| Compound | Space group | System | Method | Result |
|---|---|---|---|---|
| iridium(IV) oxide | P42/mnm | C_O center, 12.5% C | LAK | density of states within about 0.4 eV of the Fermi level 0.441 states/eV per atom |
| Br12 C1 Sc7 | R3 | Se_Br center (site 3 of 4), 1 in 24 | HISS | density of states within about 0.4 eV of the Fermi level 0.183 states/eV per atom |
| Hf6 In2 Pt1 | P-62m | B_i^{0} center, 27-atom cell | r²SCAN+D3(BJ)-ATM+SOC | density of states within about 0.4 eV of the Fermi level 0.745 states/eV per atom |
| infinite-layer CaCuO2 | - | F_i^{0} center, 32-atom cell | r²SCAN+D4 | density of states within about 0.4 eV of the Fermi level 0.207 states/eV per atom |
| Fe3 Ni4 Pd1 Pt4 | Pm | Va_Ni^{0} center (next to 4 Fe, 4 Ni, 2 Pd and 2 Pt), 24-atom cell | GGA-PBEsol | density of states within about 0.4 eV of the Fermi level 0.949 states/eV per atom; spin polarisation near the Fermi level -48.37 %; net spin moment of the cell 26.95 μB; largest spin moment on one atom 3.172 μB |
| CuAl2-type AgIn2 | - | - | DFT-LDA | density of states within about 0.4 eV of the Fermi level 0.405 states/eV per atom |
| Pd7Ag | Fm-3m | neutral Ag-on-Pd antisite (next to 12 Pd), 32-atom cell | mBEEF | density of states within about 0.4 eV of the Fermi level 1.253 states/eV per atom |
| Ba2CaAu3Sn4 | P-4m2 | - | r2SCAN meta-GGA | density of states within about 0.4 eV of the Fermi level 0.473 states/eV per atom |